Simulation summary

formula  symmetry  functional  result
K2CAsPO7  P2_1/m, no. 11  r²SCAN  mean atoms-in-molecules (AIM) charge on K 0.89 e; mean atoms-in-molecules (AIM) charge on C 2.35 e; mean atoms-in-molecules (AIM) charge on As 1.83 e; mean atoms-in-molecules (AIM) charge on P 3.85 e; mean atoms-in-molecules (AIM) charge on O -1.40 e
Zr2Co3Ga  P6_3/mmc, no. 194  r²SCAN  mean atoms-in-molecules (AIM) charge on Zr 1.37 e; mean atoms-in-molecules (AIM) charge on Co -0.68 e; mean atoms-in-molecules (AIM) charge on Ga -0.71 e
Li3SrP2  C2/m  r²SCAN  mean atoms-in-molecules (AIM) charge on Li 0.85 e; mean atoms-in-molecules (AIM) charge on Sr 1.41 e; mean atoms-in-molecules (AIM) charge on P -1.99 e
Li7FeN4  P2_1/m, no. 11  r²SCAN  mean atoms-in-molecules (AIM) charge on Li 0.86 e; mean atoms-in-molecules (AIM) charge on Fe 1.34 e; mean atoms-in-molecules (AIM) charge on N -1.83 e
Sc3Nb2C4  C2/m  r²SCAN  mean atoms-in-molecules (AIM) charge on Sc 1.71 e; mean atoms-in-molecules (AIM) charge on Nb 1.36 e; mean atoms-in-molecules (AIM) charge on C -1.96 e
Rb2Cd5As4  Cmcm, no. 63  r2SCAN+rVV10  mean atoms-in-molecules (AIM) charge on Rb 0.77 e; mean atoms-in-molecules (AIM) charge on Cd 0.49 e; mean atoms-in-molecules (AIM) charge on As -0.99 e
MgNi2Ge  Cmcm, no. 63  r²SCAN  mean atoms-in-molecules (AIM) charge on Mg 1.60 e; mean atoms-in-molecules (AIM) charge on Ni -0.65 e; mean atoms-in-molecules (AIM) charge on Ge -0.30 e
Fe3Co5  Amm2  r²SCAN  mean atoms-in-molecules (AIM) charge on Fe 0.18 e; mean atoms-in-molecules (AIM) charge on Co -0.11 e
Cs2Hg2ThS5  P2/c  r2SCAN+rVV10  mean atoms-in-molecules (AIM) charge on Cs 0.82 e; mean atoms-in-molecules (AIM) charge on Hg 0.49 e; mean atoms-in-molecules (AIM) charge on Th 2.37 e; mean atoms-in-molecules (AIM) charge on S -1.00 e
WNi5Rh6  C2/m, no. 12  r²SCAN  mean atoms-in-molecules (AIM) charge on W 1.09 e; mean atoms-in-molecules (AIM) charge on Ni 0.16 e; mean atoms-in-molecules (AIM) charge on Rh -0.31 e
C16H18N2O3S  P-1, no. 2  r2SCAN+rVV10  mean atoms-in-molecules (AIM) charge on C 0.25 e; mean atoms-in-molecules (AIM) charge on H 0.05 e; mean atoms-in-molecules (AIM) charge on O -1.19 e; mean atoms-in-molecules (AIM) charge on N -0.82 e; mean atoms-in-molecules (AIM) charge on S 0.18 e
lutetium tantalate (LuTaO4)  P2_1/c, no. 14  r²SCAN  mean atoms-in-molecules (AIM) charge on Lu 2.26 e; mean atoms-in-molecules (AIM) charge on Ta 3.05 e; mean atoms-in-molecules (AIM) charge on O -1.33 e